## hexagonal Si$_{2}$W, (10-10) facet, terminated by a half-occupied layer of Si over W, from the bulk band edges
r2SCAN results
ionization potential (IP): 4.24 eV

## InNbO$_{4}$ [No. 12], In-site Mg (Mg$_\text{In}$)
HSE06 results
ε(-/+) − E$_{v}$: 1.00 eV
E$_{c}$ − ε(-/+): 4.06 eV

## TiTaO4 [I41md], (110) surface, ending in 2 O over TiTa, from the bulk band edges
r2SCAN+U results
ionization potential (IP): 5.46 eV

## CuSnF6 [P-1], (032) surface, ending in 3 F over CuSn, from the bulk band edges
r2SCAN results
ionization potential (IP): 8.32 eV

## Cr$_{0.75}$Sc$_{0.25}$N [No. 225], random substitutional alloy
r2SCAN results
avg. NN spacing (Sc–N): 2.16 Å
avg. NN spacing (Cr–N): 2.10 Å

## Ga$_{3}$Y$_{5}$ [No. 12], (021) facet, terminated by Y over Y and Ga
r2SCAN results
γ$_{surf}$: 1.13 J m-2

## AsRuSe [No. 4], missing Ru atom (v$_\text{Ru}$), 2a site at x = 0.22, y = 0.5, z = 0.96, growth conditions giving the lowest defect formation energy
r2SCAN with HSE06 band edges results
remark: further charges may be stable
E$_{form}$ at the VBM (q = +2): 1.99 eV
E$_{form}$ at the VBM (q = 0): 1.90 eV
E$_{form}$ at the VBM (q = -1): 2.72 eV
E$_{form}$ at the VBM (q = -2): 3.68 eV

## Ag$_{3}$AsS$_{4}$ [No. 31], S-site Cl (Cl$_\text{S}$), 4b position, fractional coordinates 0.23, 0.66, 0.58, optimal growth conditions for forming the defect
r2SCAN with HSE06 band edges results
defect formation energy at mid-gap: 0.93 eV

## CaFe$_{2}$P$_{2}$ [No. 139], (001) facet, terminated by a half-occupied layer of Ca over P
r2SCAN results
work function Φ: 1.65 eV

## YbTl [Pm-3m], (100) surface, ending in Tl over Yb
r2SCAN results
work function Φ: 3.99 eV

## Mg$_{4}$O$_{9}$Sb$_{2}$ [No. 165], O-site F (F$_\text{O}$), on the 12g position, fractional coordinates 0.03, 0.35, 0.91
r2SCAN with HSE06 band edges results
ZPL energy for hole capture by the 0 charge state: 3.84 eV
lattice relaxation energy for hole capture by the 0 charge state: 1.64 eV
⟨ħω⟩ (h⁺ capture, initial q = 0): 54 meV
lower bound to the Huang-Rhys S factor for hole capture at a centre in charge state 0: 30.6
classical NMP hole-capture barrier (initial charge state 0): 0.73 eV
photoluminescence peak energy for radiative recombination of a valence-band hole with the defect in charge state 0: 2.19 eV

## KMnO4 [Pnma], (100) surface, ending in KO over O, from the bulk band edges
r2SCAN results
ionization potential (IP): 7.09 eV

## B$_{4}$HoMo [No. 55], interstitial H atom (H$_\text{i}$)
DD-RSH-CAM results
remark: 4f levels left out
ε(0/+) − E$_{v}$: 0.37 eV
E$_{c}$ − ε(0/+): 0.00 eV

## FePtSb$_{6}$ [No. 12], Sb vacancy migration, path: the easiest that leads in all three directions
r2SCAN+rVV10 on a learned potential's paths results
migration energy for three-dimensional diffusion: 1.25 eV

## 51R-CSi [No. 160], (10-11) facet, terminated by CSi over CSi, CSi, CSi and Si9C9, from the bulk band edges
HSE06 results
ionization potential (IP): 6.30 eV
experiment: CSi (phase not stated): ionisation energy = 6.5 eV (approximate value)

## ferropseudobrookite (FeO$_{5}$Ti$_{2}$), (100) facet, terminated by FeO5Ti2 over FeO5Ti2, from the bulk band edges
r2SCAN+U results
electron affinity: 3.84 eV

## CoHo6Te2 [P-62m]
r2SCAN+rVV10 results
Ho–Co nearest-neighbor distance: 2.75 Å
Ho–Te nearest-neighbor distance: 3.18 Å

## CaF$_{8}$In$_{2}$ [No. 12], Ca antisite on the In site (Ca$_\text{In}$)
r2SCAN with HSE06 band edges results
remark: further charges may be stable
PL FWHM (300 K, electron capture, initial charge 0): 1.01 eV

## rankinite (Ca$_{3}$O$_{7}$Si$_{2}$), (001) facet, terminated by O over Ca and SiO$_{2}$, from the bulk band edges
HSE06 results
ionization potential (IP): 6.92 eV

## ZnGa2S4 [P-42m], Si on Ga's site, in the growth that favours it most
r2SCAN with HSE06 band edges results
remark: further charges may be stable
defect formation energy at mid-gap: 0.27 eV

## Al$_{5}$Rh$_{2}$ [No. 194], neutral missing Al atom (v$_\text{Al}$), under Al-rich growth conditions, 2a site at x = 0, y = 0, z = 0
r2SCAN results
unrelaxed defect formation energy: 2.61 eV
change in total magnetic moment: 0.0 μB

## Ca6Se5S [C2/m], (10-1) surface, ending in Ca6Se5S over Ca6Se5S
r2SCAN+rVV10 results
directionally averaged tensile surface stress: 1.0 N/m

## CuCd2GaSe4 [I-42m], (101) surface, ending in half a plane of Cu over Se
r2SCAN+rVV10 results
γ$_{surf}$: 0.56 J m-2

## Cu$_{2}$HgSiSe$_{0.417}$S$_{3.583}$ [No. 31], random substitutional alloy
r2SCAN results
alloy mixing energy E$_{mix}$: 2.3 meV atom⁻¹
symmetric Margules parameter W: 0.049 eV per shared site
mass per unit volume: 5.35 g/cc
deviation from Vegard's law, (V − V$_{Vegard}$)/V$_{Vegard}$: 0.0 %

## trigonal Mg$_{3}$Sb$_{2}$, Sb-site C (C$_\text{Sb}$)
r2SCAN+rVV10 with HSE06 band edges results
ε(-/0) − E$_{v}$: 0.01 eV
E$_{c}$ − ε(-/0): 0.62 eV

## Ba$_{2}$HfO$_{4}$ [No. 139], missing O atom (v$_\text{O}$), at (0, 0, 0.16), Wyckoff 4e, for the growth condition that minimizes the defect's E$_{f}$
r2SCAN with HSE06 band edges results
remark: further charges may be stable
E$_{form}$ at the VBM (q = +2): -5.94 eV
E$_{form}$ at the VBM (q = +1): -3.13 eV
E$_{form}$ at the VBM (q = 0): 1.01 eV

## AlCuPt$_{2}$ [No. 123], (100) facet, terminated by PtAl over PtCu and, on the other side, terminated by PtCu over PtAl
r2SCAN results
surface energy γ̄ (mean of top and bottom surfaces): 2.12 J m-2
mean tensile surface stress averaged over in-plane directions: 2.3 N/m

## Ca2PtZn6 [P-3m1], (10-11) surface, ending in Ca over Zn
r2SCAN results
γ$_{surf}$: 1.02 J m-2

## Hg0.75Mn0.25Se [F-43m], random alloy
r2SCAN+rVV10 results
alloy mixing energy E$_{mix}$: 8.1 meV atom⁻¹
symmetric Margules parameter W: 0.086 eV per shared site
spin magnetisation per atom: 0.00 μB per atom
mass per unit volume: 7.25 g/cc
deviation from Vegard's law, (V − V$_{Vegard}$)/V$_{Vegard}$: 0.0 %

## Al$_{2}$O$_{12}$Se$_{3}$ [No. 148], (0001) facet, terminated by Al over 3 O and 3 O
r2SCAN results
γ$_{surf}$: 0.77 J m-2

## CoS [No. 12]
r2SCAN+rVV10 results
relaxation strain of the exfoliated layer: 0.0 %
d$_{interlayer}$ (bulk): 5.90 Å
closest interlayer contact distance: 3.64 Å

## LaTaO4 [Cmc21], Eu on La's site, in the growth that favours it most
r2SCAN with HSE06 band edges results
remark: The perfect crystal gains by a distortion that a defect or a carrier set off in another calculation, so it is probably unstable at 0 K, and these numbers are for the undistorted form
defect formation energy at mid-gap: -0.05 eV